Simulation summary

Calculations on ZnLiKS₂ (space group I4̄m2, no. 119) with derived from G0W0 with the Bethe-Salpeter equation (from r²SCAN) yield a computed absolute offset of the optical energy gap from 3.9 eV of 0.27 eV.

With derived from G0W0 with the Bethe-Salpeter equation (from r²SCAN), we obtain for inverse perovskite lithium barium hydride a computed absolute offset of the optical energy gap from 3.9 eV of 0.17 eV.

With derived from G0W0 with the Bethe-Salpeter equation (from r²SCAN), we obtain for beta-rubidium silanide a computed absolute offset of the optical energy gap from 3.9 eV of 0.55 eV.

With derived from G0W0 with the Bethe-Salpeter equation (from r²SCAN), we obtain for niobium oxyphosphate (space group C2, no. 5) a computed absolute offset of the optical energy gap from 3.9 eV of 0.41 eV.

With derived from G0W0 with the Bethe-Salpeter equation (from r²SCAN), we obtain for Rb2S3 (space group Cmc21) a computed absolute offset of the optical energy gap from 3.9 eV of 1.46 eV.

Calculations on AlLi₃P₂ (space group Ibam, no. 72) with derived from G0W0 with the Wannier-Mott model (from r²SCAN) yield a computed absolute offset of the optical energy gap from 3.9 eV of 1.05 eV.